| crystal | symmetry | system | theory | remark | ²⁹Si Fermi contact term [MHz] | anisotropic part b of the silicon-29 hyperfine interaction (where A∥ = a + 2b) [MHz] |
|---|---|---|---|---|---|---|
| β-trisilicon tetranitride | - | N vacancy defect neighboring a P atom occupying a Si lattice site (VN–PSi), charge -1, spin 1/2, on the N site with 3 Si at a mean 1.74 Å, about C1 symmetry, nucleus: Si with 3 N at 1.78 to 1.83 Å, 2.82 Å from the atom with the most spin | r²SCAN on HSE06 geometries | this charge is never the stable one; the isotropic part lacks core polarization | -409 | -20.6 |
| 3C-SiC | F-43m | vacancy of C, 3C polytype, charge +1, spin 1/2, about Cs symmetry, nucleus: Si with 4 C at 1.88 to 1.89 Å, 3.03 Å from the atom with the most spin, mean of 4 alike | HSE06 | the isotropic part lacks core polarization | -10.4 | -1.33 |
| c-elemental silicon | - | Zn on a lattice site neighboring Zn on a lattice site (ZnSi–ZnSi), charge -1, spin 1/2, about C2h symmetry, nucleus: Si with 4 Si at 2.34 to 2.36 Å, 3.8 Å from the atom with the most spin, mean of 4 alike | r²SCAN on HSE06 geometries | probably depends on the cell's size; the isotropic part lacks core polarization | -4.97 | -1.83 |
| low quartz (silicon(IV) oxide) | - | Si vacancy defect neighboring a F atom occupying an O lattice site (VSi–FO), charge -2, spin 1/2, about C1 symmetry, nucleus: Si with 4 O at 1.61 to 1.62 Å, 4.23 Å from the atom with the most spin | DD-PBE0 on HSE06 geometries | HSE06, which gave the structure, may spread the hole too far; the isotropic part lacks core polarization | -3.42 | -0.52 |
| zinc-blende SiGe | F-43m | interstitial Si, an ordered alloy, charge -1, spin 1/2, about C1 symmetry, nucleus: Si with 3 Ge at 2.34 to 2.56 Å and 1 Si at 2.46 Å, part of the defect, 2.55 Å from the atom with the most spin | HSE06 | the state is in doubt; probably depends on the cell's size; the isotropic part lacks core polarization | -15.3 | -19.0 |